DFT results

[HSE06] LaAg3Zn2 [#191]: density of states N(E) averaged over approximately EF ± 0.2 eV = 0.488 states/eV per atom
[PBEsol] Mg2ZnO3 [#71], at 2 GPa (remark: without LO-TO splitting): top zone-centre optical mode = 496 cm^-1
[r²SCAN] KGaC2O6 [#148], lattice parameters set to KAlC2O6 values: average nearest-neighbor distance ⟨dNN⟩ = 1.484 angstrom, ⟨d⟩ from the Ga site to its 6 NNs = 1.958 angstrom
[PBEsol] GaPO2Se2 [P1]: bulk modulus = 23 GPa